DFT results

crystal & symmetry & case & functional & remark & substitution energy [eV] \\
\hline
intermetallic NiIn$_5$ & I4/mcm, no. 140 & germanium on the indium site (10-fold site), 1 in every 20 substituted & DFT-HSE06 & doubtful: it includes the strain energy of another functional's geometry & 0.41 \\